With r²SCAN+rVV10, we obtain for an O vacancy near the interface of a-Al2O3 on ML WSe2 (site in the amorphous Al2O3 film, 5.5 Å off interface 2, CN = 3 (Al)) (remark: one site in one model; a metastable level in HSE06; the same calculation in HSE06 missed its lab check) an energy separation from the monolayer WSe2 VBM up to the (+1/0) transition level of 0.74 eV.